Computed values

formula & symmetry & system & method & lattice thermal conductivity within one 100 nm grain (a) [W/(m K)] & lattice thermal conductivity within one 100 nm grain (b) [W/(m K)] & lattice thermal conductivity within one 100 nm grain (c) [W/(m K)] \\
\hline
Mg2TeSe & I-42d & at 300 K & r2SCAN+rVV10 & 4.8 & 4.8 & 4.5 \\
NdHo3S6 & P21/m, no. 11 & T = 300 K & r2SCAN & 1.6 & 3.2 & 2.1 \\
Y2RhSbO7 & Imma, no. 74 & T = 300 K & r2SCAN & 4.1 & 4.7 & 4.2 \\
MgBeTe2 & Pmn21, no. 31 & T = 600 K & r2SCAN+rVV10 & 4.4 & 3.2 & 3.2 \\
BaNi2(AsO4)2 & R-3, no. 148 & T = 600 K & r2SCAN+U & 2.2 & 2.2 & 0.94 \\
O3-type potassium chromite & - & T = 300 K & r2SCAN+U & 20 & 20 & 8.0 \\
MnBO3 & C2/c, no. 15 & T = 600 K & r2SCAN+U & 5.1 & 8.5 & 3.4 \\
UP2S7 & Fddd, no. 70 & T = 300 K & r2SCAN+rVV10 & 0.60 & 0.89 & 1.1 \\
PdSO4 & P42/m & at 600 K & r2SCAN & 4.5 & 4.5 & 5.2 \\
sodium ferrite (NaFeO2) & Pna21, no. 33 & T = 600 K & r2SCAN+U & 2.8 & 3.3 & 3.3 \\
ordered Ba1.5Sr1.5BiN & P63/mmc, no. 194 & T = 300 K & r2SCAN+rVV10 & 0.75 & 0.75 & 0.91 \\
Lu15ScO24 & C2 & at 600 K & r2SCAN & 3.2 & 3.3 & 3.3 \\